Computed values

Crystal  System  Functional  Remark  Shortest silicon–molybdenum distance, from the molecule to the surface [Å]  Shortest hydrogen–molybdenum distance, from the molecule to the surface [Å]  Shortest nitrogen–molybdenum distance, from the molecule to the surface [Å]  Maximum Si-H bond elongation upon adsorption [%]  net molecular charge in the adsorbed state (Bader partitioning) [e]
bare Mo(110)  bis(diethylamino)silane adsorbed, 1.12 nm² cell  r²SCAN+rVV10  crowded by its periodic images  2.53  1.82  2.37  13  -0.65